formula & space group & case & method & remark & ¹²¹Sb HFC tensor principal value closest to zero [MHz] & A(¹²¹Sb) principal value (second largest in magnitude) [MHz] & largest-magnitude principal value of the ¹²¹Sb hyperfine tensor [MHz] \\
\hline
hexagonal lanthanum oxide & P-3m1 & Sb-for-La substitution, charge -1, spin 1/2, about Cs symmetry, nucleus: Sb with 3 O at 2.04 to 2.17 Å, part of the defect and with the most spin & HSE06 & this charge is never the stable one; the isotropic part lacks core polarization & -168 & -170 & 1028 \\